PBEsol run on NiAg2Cu3 (C2/m), (100) surface, 11.9 Å film finished: average nearest-neighbor distance ⟨dNN⟩ = 2.546 angstrom, slab thickness between the outermost nuclei = 10.77 angstrom, smallest interatomic separation = 2.467 angstrom
PBE run on (0001) phenacite-type Ge₃N₄ surface, 7.8 Å thick finished: average nearest-neighbor distance ⟨dNN⟩ = 1.825 angstrom, slab thickness between the outermost nuclei = 6.945 angstrom, smallest interatomic separation = 1.757 angstrom
PBEsol run on Co3B (Pnma), (001) surface, 4.3 Å film finished: average nearest-neighbor distance ⟨dNN⟩ = 1.939 angstrom, slab thickness between the outermost nuclei = 3.321 angstrom, smallest interatomic separation = 1.922 angstrom
PBE run on CdSnO3 (Pnma), (001) surface, 11.1 Å film finished: average nearest-neighbor distance ⟨dNN⟩ = 2.112 angstrom, slab thickness between the outermost nuclei = 10.14 angstrom, smallest interatomic separation = 1.998 angstrom
PBE run on (112̄0) InGaAlP₃ surface (P3m1), 6.0 Å thick finished: average nearest-neighbor distance ⟨dNN⟩ = 2.390 angstrom, slab thickness between the outermost nuclei = 4.704 angstrom, smallest interatomic separation = 2.337 angstrom
PBEsol run on (110) B1 PbS surface, 10.4 Å thick finished: average nearest-neighbor distance ⟨dNN⟩ = 2.828 angstrom, slab thickness between the outermost nuclei = 8.122 angstrom, smallest interatomic separation = 2.798 angstrom
PBEsol run on Si2CGe (P3m1), (11-20) surface, 3.4 Å film finished: average nearest-neighbor distance ⟨dNN⟩ = 1.990 angstrom, slab thickness between the outermost nuclei = 2.896 angstrom, smallest interatomic separation = 1.759 angstrom
rev-vdW-DF2 run on CdPSe3 (R-3), sheet, 2 layers finished: average nearest-neighbor distance ⟨dNN⟩ = 2.340 angstrom, height difference Δz between the highest and lowest atoms = 10.29 angstrom, average interlayer distance d = 6.709 angstrom
PBEsol run on As₂Se₂S, nanosheet finished: average nearest-neighbor distance ⟨dNN⟩ = 2.330 angstrom, height difference Δz between the highest and lowest atoms = 3.059 angstrom, a = 4.123 angstrom, cell length b = 12.52 angstrom, avg. distance from Se to its 2 NNs = 2.445 angstrom, avg. distance from S to its 2 NNs = 2.279 angstrom
PBEsol run on InGaZnO4 (R3m), (11-20) surface, 5.0 Å film finished: average nearest-neighbor distance ⟨dNN⟩ = 1.936 angstrom, slab thickness between the outermost nuclei = 3.555 angstrom
PBE+D3(BJ) run on Hf₃Zr₂S₁₀ (C2/m), nanosheet, 2 layers thick finished: average nearest-neighbor distance ⟨dNN⟩ = 2.546 angstrom, height difference Δz between the highest and lowest atoms = 8.701 angstrom, average interlayer distance d = 5.772 angstrom
PBE+D3(BJ) run on Bi₂Sb₂Se₃Te₃ (Pm), nanosheet, 2 layers thick finished: average nearest-neighbor distance ⟨dNN⟩ = 2.899 angstrom, height difference Δz between the highest and lowest atoms = 17.29 angstrom, average interlayer distance d = 9.857 angstrom
PBE run on Y₄C₄I₃Br, nanosheet finished: average nearest-neighbor distance ⟨dNN⟩ = 2.240 angstrom, height difference Δz between the highest and lowest atoms = 7.029 angstrom, a = 3.879 angstrom, cell length b = 7.236 angstrom, avg. distance from Br to its 3 NNs = 2.962 angstrom, avg. distance from I to its 3 NNs = 3.149 angstrom
PBEsol run on (110) LiAgCl₂ surface (P4/mmm), 8.0 Å thick finished: average nearest-neighbor distance ⟨dNN⟩ = 2.590 angstrom, slab thickness between the outermost nuclei = 5.621 angstrom, smallest interatomic separation = 2.452 angstrom
PBE run on (010) CoAl surface (C2/m), 7.7 Å thick finished: average nearest-neighbor distance ⟨dNN⟩ = 2.440 angstrom, slab thickness between the outermost nuclei = 5.990 angstrom, smallest interatomic separation = 2.421 angstrom
PBE+D3(BJ) run on NbWMo₂S₈ (Cm), nanosheet, 2 layers thick finished: average nearest-neighbor distance ⟨dNN⟩ = 2.407 angstrom, height difference Δz between the highest and lowest atoms = 9.059 angstrom, average interlayer distance d = 5.896 angstrom
PBEsol run on (100) MgPbO₂ surface (P4/nmm), 4.0 Å thick finished: average nearest-neighbor distance ⟨dNN⟩ = 2.090 angstrom, slab thickness between the outermost nuclei = 2.353 angstrom, smallest interatomic separation = 1.985 angstrom
PBEsol run on (001) rutile-type IrO₂ surface, 7.9 Å thick finished: average nearest-neighbor distance ⟨dNN⟩ = 1.920 angstrom, slab thickness between the outermost nuclei = 6.324 angstrom, smallest interatomic separation = 1.887 angstrom
PBEsol run on (112̄0) NbMoN₂ surface (P6̄m2), 5.8 Å thick finished: average nearest-neighbor distance ⟨dNN⟩ = 2.080 angstrom, slab thickness between the outermost nuclei = 4.207 angstrom, smallest interatomic separation = 2.032 angstrom
r2SCAN run on (0001) beta-MoSi₂ surface (P6₂22), 6.6 Å thick finished: average nearest-neighbor distance ⟨dNN⟩ = 2.512 angstrom, slab thickness between the outermost nuclei = 4.446 angstrom, smallest interatomic separation = 2.454 angstrom
PBE+D3(BJ) run on In₆Te₃Se₂S (Cm), nanosheet, 2 layers thick finished: average nearest-neighbor distance ⟨dNN⟩ = 2.708 angstrom, height difference Δz between the highest and lowest atoms = 14.01 angstrom, average interlayer distance d = 8.482 angstrom
LDA run on (100) FeCoNi surface (C2/m), 11.9 Å thick finished: average nearest-neighbor distance ⟨dNN⟩ = 2.384 angstrom, slab thickness between the outermost nuclei = 9.909 angstrom, smallest interatomic separation = 2.358 angstrom
PBEsol run on SnGeSiN4, (100) film, about 14 Å thick (on the ordered crystal's own axes), with Pb for the outermost Sn finished: average nearest-neighbor distance ⟨dNN⟩ = 1.816 angstrom, height difference Δz between the highest and lowest atoms = 12.80 angstrom, distance from a substituent to the closest unsubstituted atom of the slab = 2.128 angstrom
PBE run on (110) TiCoCu₂ surface (Pmmm), 4.3 Å thick (remark: doubtful) finished: average nearest-neighbor distance ⟨dNN⟩ = 2.398 angstrom, slab thickness between the outermost nuclei = 2.252 angstrom, smallest interatomic separation = 2.303 angstrom
PBE run on (001) MgO surface, 8.5 Å thick finished: average nearest-neighbor distance ⟨dNN⟩ = 2.117 angstrom, slab thickness between the outermost nuclei = 6.434 angstrom, smallest interatomic separation = 2.108 angstrom
PBE run on (112̄0) In₂PAs surface (R3m), 4.3 Å thick finished: average nearest-neighbor distance ⟨dNN⟩ = 2.549 angstrom, slab thickness between the outermost nuclei = 2.828 angstrom, smallest interatomic separation = 2.514 angstrom
PBEsol run on (010) RhPtO₄ surface (Cmmm), 12.8 Å thick finished: average nearest-neighbor distance ⟨dNN⟩ = 1.958 angstrom, slab thickness between the outermost nuclei = 12.09 angstrom, smallest interatomic separation = 1.917 angstrom
r2SCAN run on (010) Al₄As₃Sb surface (Cm), 4.1 Å thick finished: average nearest-neighbor distance ⟨dNN⟩ = 2.419 angstrom, slab thickness between the outermost nuclei = 3.113 angstrom, smallest interatomic separation = 2.384 angstrom
PBE run on (101̄0) HfZrC₂ surface (R3̄m), 3.8 Å thick finished: average nearest-neighbor distance ⟨dNN⟩ = 2.172 angstrom, slab thickness between the outermost nuclei = 2.330 angstrom, smallest interatomic separation = 2.146 angstrom
PBEsol run on AgCu, (001) thin film, ~9 Å thick, outermost Ag replaced by Ni finished: average nearest-neighbor distance ⟨dNN⟩ = 2.478 angstrom, height difference Δz between the highest and lowest atoms = 6.281 angstrom, distance from a substituent to the closest unsubstituted atom of the slab = 2.391 angstrom
r2SCAN run on (101̄0) TiPdGe surface (P6̄2m), 18.9 Å thick finished: average nearest-neighbor distance ⟨dNN⟩ = 2.551 angstrom, slab thickness between the outermost nuclei = 17.56 angstrom, smallest interatomic separation = 2.441 angstrom
PBE+D3(BJ) run on 2H-NbS₂, nanosheet, 5 layers thick finished: average nearest-neighbor distance ⟨dNN⟩ = 2.466 angstrom, height difference Δz between the highest and lowest atoms = 27.09 angstrom, average interlayer distance d = 5.989 angstrom